Calculations on Hf6NiSe2 (P-62m) with r2SCAN meta-GGA yield an E_form of -0.66 eV/atom.